Computed values

sigma-5 (210)[001] symmetric tilt grain boundary in fcc Ir with Sc impurity, one segregated atom for every 0.83 nm² of boundary by r2SCAN (remark: not checked against measurements; the fracture surfaces are metastable) → free-surface segregation energy from a substitutional site in bulk Ir (negative if bound) (solute at its most stable site on either fracture surface) -1.42 eV
gaseous Pt(acac), name: (acetylacetonato)platinum by PBE0-D3(BJ)//ωB97X-D3(BJ) (remark: not checked against measurements) → vertical ionization energy 7.36 eV, adiabatic ionization energy 6.93 eV, vertical electron affinity 0.90 eV, adiabatic electron affinity 1.15 eV, anion vertical detachment energy 1.57 eV
gaseous HfCl2(NH2), name: amidodichlorohafnium by PBE0-D3(BJ)//ωB97X-D3(BJ) (remark: not checked against measurements) → vertical ionization energy 7.34 eV, adiabatic ionization energy 7.08 eV, vertical electron affinity 0.73 eV, adiabatic electron affinity 0.82 eV, anion vertical detachment energy 1.06 eV
F-terminated monoclinic HfO2(001) (7.6 bridging F/nm²), Cl atom (bonded to Hf; one of 2 alike) of intact adsorbed HfCl4, at a coverage of 0.95/nm² by HSE06 ΔSCF on r2SCAN+rVV10 geometries (remark: its lab check passed, but had no case like this; one of several forms of this termination; the surface is metastable, as it has a lower form) → core-level Cl 2p3/2 binding energy (from the vacuum level of the adsorbate-free surface, calibrated to one measured line) 204.30 eV
perovskite SrZrO3, (111) film at 0% biaxial strain, space group Pnma by DD-PBE0 on r2SCAN+rVV10 geometries (remark: not checked against measurements) → calculated band gap 5.77 eV
cleavage of the B–O bond in the borosilicate glass model cluster B(OH)F–OSi(OH)3 by aqueous F⁻, 3 additional explicit water molecules, 1 M etchant, associative pathway, not the lowest path found by DLPNO-CCSD(T)/CBS//B3LYP-D4 plus ωB97M-V/SMD solvation (remark: this method missed its lab check) → Gibbs energy barrier at 25 °C (largest rise from the reactants or any minimum reached first) 108.6 kJ/mol
a-In-Ga-Zn-O (In:Ga:Zn = 3:1:1) containing an O_i defect, at a site where it rests at charge 0 as a peroxide ion, with O bonded to Ga at 1.95 Å, Zn at 2.14 Å, In at 2.30 Å, and O bonded to Zn at 2.09 Å, In at 2.26 Å, In at 2.43 Å by DD-PBE0 (remark: a learned potential made the glass; not checked against measurements, and a related check on crystals missed; a single hole may be bound too weakly; one site in one model; includes a lasting rearrangement of the glass) → effective correlation energy U -0.78 eV
gas-phase ligand exchange RuCp2 + AlCl3 → RuCpCl + AlCpCl2 by ωB97M-V//ωB97X-D3(BJ) (remark: not checked against measurements) → transition-state enthalpy at 298 K (relative to the separated reactants, singlet path, step 1 of 2) 65.4 kJ/mol
dried non-crystalline SiO2 featuring exposed, strained Si sites and free OH groups at an areal density of 1.4 nm⁻², reaction Hf(NMe2)4 → HfC4H12N2* + C2H6N* + C2H6N* (Hf(NMe2)4 = tetrakis(dimethylamido)hafnium) at a full inhibitor layer of butanethiol (bound by BuSH → C4H9S* + H*; 0.7 per nm²), A = 1.45 nm², P = 10 Pa by transition-state theory on HSE06-D3(BJ)//r2SCAN+rVV10 (remark: not checked against measurements; an unconfirmed saddle; one patch of a glass that a learned potential made; the product can fall back, so it assumes a further step that takes 1 s; the slab has a lower form; with estimated vibrations) → log10 of the net rate per site in s⁻¹, ignoring competing reactions (150 °C) -2.1, log10 of the net rate per site in s⁻¹, ignoring competing reactions (250 °C) -2.7, log10 of the net rate per site in s⁻¹, ignoring competing reactions (350 °C) -5.5
gaseous Ta(SH)4, name: tetrakis(sulfanyl)tantalum by r2SCAN-D4//ωB97X-D3(BJ) (remark: not checked against measurements) → vertical ionization energy 7.22 eV, adiabatic ionization energy 6.76 eV, vertical electron affinity 1.17 eV
otherwise H-passivated Ge(001)-2×1 surface, reaction Si2H6(g) → SiH3* + SiH3* (dissociative adsorption) at the two atoms of one dimer (bare Ge and bare Ge), 2.56 nm² surface cell by r2SCAN+rVV10 → length of the new Si-Ge bond in the product (shorter of two) 2.37 Å, length of the new Si-Ge bond in the product (longer of two) 2.39 Å
amorphous ternary oxide containing gallium and zinc in a mole ratio of 5 to 1, Ga atom (bonded to 5 O; 3.81 Å from the defect) at interstitial H (charge +1; as a hydroxyl; nearest metals Ga at 2.5 Å, Ga at 2.5 Å, Zn at 2.5 Å, Zn at 2.5 Å and Ga at 2.6 Å) by r2SCAN (remark: such values missed their lab check; a learned potential made the glass; includes a lasting rearrangement of the glass; the sign means little, as η is near 1) → quadrupole coupling C_Q of ⁷¹Ga -9.3 MHz, field-gradient asymmetry η 0.94
Al (Fm-3m), B interstitial at the 60° 1/2⟨110⟩ dislocation, b = 1/2⟨110⟩, line direction ⟨110⟩, slip plane (111), defect spacing of 8.5 Å along the line by PBEsol (remark: the same calculation in r2SCAN missed its lab check) → binding energy to the dislocation (positive if they attract) 0.55 eV
gas-phase dissociative ionization e⁻ + SiH(OEt)3 → SiH(OEt)2 + OEt⁺ (rearranged) + 2 e⁻ by PBE0-D3(BJ)//ωB97X-D3(BJ) (remark: not checked against measurements) → thermochemical threshold energy at 0 K 11.29 eV
bare Cu(111) surface, reaction toluidine → C7H8N* + H* (by N-H scission; toluidine = p-toluidine), 0.88 nm² supercell by r2SCAN+rVV10 (remark: this method missed its lab check on barriers) → activation barrier (from the adsorbed state) 1.35 eV, transition-state energy (relative to the separated reactants) 0.03 eV
F on O's site in amorphous In-Ga oxide (In:Ga = 2:1), at an O site originally bonded to In at 2.08 Å, In at 2.14 Å, In at 2.15 Å, In at 2.40 Å by HISS (remark: a learned potential made the glass; not checked against measurements; one site in one model) → reaction energy of filling the O vacancy (negative if favourable) (from ½F2, charge 0 when empty and +1 when filled, Fermi level at the conduction band minimum) -4.93 eV, reaction energy of filling the O vacancy (negative if favourable) (from ½F2, charge +2 when empty and +1 when filled, Fermi level at the conduction band minimum) -5.21 eV
bare α-Al2O3(0001), ordered monolayer of the phosphonic acid C11H25O4P (R-PO(OH)2 → RPO3H* + H*, R = 11-hydroxyundecyl, H* on a surface anion), 2.56 molecules per nm², 1 per cell by r2SCAN+rVV10 on rev-vdW-DF2 geometries (remark: this kind of calculation missed its lab check; such changes were mostly too negative; protons moved, so the layer isn't quite the equation's product; includes a rearrangement of the surface) → change in work function on coating (the step in the vacuum level, with no band bending) -0.71 eV
a (110) superlattice of rock-salt MgO and CaO, 2 and 2 cation planes in turn, stress-free, space group Pmmn, pseudocubic axes a ≤ b by r2SCAN+rVV10 (remark: this method missed its lab check) → soft-mode frequency along a 270 cm-1, soft-mode frequency along b 270 cm-1, soft-mode frequency along c 113 cm-1, soft-mode share of the ionic permittivity along a 0.34, soft-mode share of the ionic permittivity along b 0.34, soft-mode share of the ionic permittivity along c 0.94
zinc-blende InP (F-43m), I on P's site, charge +2, no free-carrier scattering, 1e20 defects/cm³ by r2SCAN + T-matrix and Boltzmann transport (remark: this method missed its lab check on dopants that give free carriers) → mean phonon-defect scattering rate from the mass change alone (0.5 THz) 0.038 ns⁻¹, mean phonon-defect scattering rate from the mass change alone (1 THz) 1.0 ns⁻¹, mean phonon-defect scattering rate from the mass change alone (1.5 THz) 17 ns⁻¹, mean phonon-defect scattering rate from the mass change alone (2 THz) 18 ns⁻¹, mean phonon-defect scattering rate from the mass change alone (3 THz) 8.0 ns⁻¹
AlF adsorbed on NiAl(110) exposing both Al and Ni atoms by optB88-vdW//rev-vdW-DF2 (remark: the same calculation in rev-vdW-DF2 missed its lab check on binding energies) → harmonic free energy of adsorption at 10 Pa (200 °C) -0.92 eV, harmonic free energy of adsorption at 10 Pa (300 °C) -0.69 eV, harmonic free energy of adsorption at 10 Pa (400 °C) -0.46 eV
4H-SiC (P63mc), N on C's site, 4H polytype, hexagonal (h) C site, charge +1, no free-carrier scattering, 1e20 defects/cm³ by r2SCAN + T-matrix and Boltzmann transport (remark: this method missed its lab check on dopants that give free carriers; the defect's scattering is probably a little low) → mean phonon-defect scattering rate from the force-constant change alone (2 THz) 0.0026 ns⁻¹, mean phonon-defect scattering rate from the force-constant change alone (3 THz) 0.015 ns⁻¹, mean phonon-defect scattering rate from the force-constant change alone (4 THz) 0.054 ns⁻¹, mean phonon-defect scattering rate from the force-constant change alone (6 THz) 0.35 ns⁻¹, mean phonon-defect scattering rate from the force-constant change alone (8 THz) 1.8 ns⁻¹, mean phonon-defect scattering rate from the force-constant change alone (12 THz) 11 ns⁻¹
gas-phase electron–BHFCl collision process yielding the BHF⁺ fragment ion, a neutral Cl atom and 2 free electrons by B2GP-PLYP-D3(BJ)//ωB97X-D3(BJ) (remark: not checked against measurements) → thermochemical threshold energy at 0 K 13.16 eV
a free-standing (-111) film of 6 cation layers cut from monoclinic (P21/c) Hf0.5Zr0.5O2, Hf and Zr in alternate planes, bare, doped with 1 La for Hf and 1 interstitial H per 44 Å² cell, dopants in the second cation layer by PBEsol on r2SCAN+rVV10 geometries (remark: not checked against measurements) → solution energy (taking up hexagonal La2O3 and H2O and giving off monoclinic HfO2) 0.715 eV per La, change on doping in the vacuum-level step (face near the dopants minus far face) 0.54 eV
the gas-phase dissociation Se(SiMe3)2⁻ → Se(SiMe3) + SiMe3⁻ by ωB97M-V//ωB97X-D3(BJ) (remark: not checked against measurements; the ion is at best metastable) → dissociation energy at 0 K 1.93 eV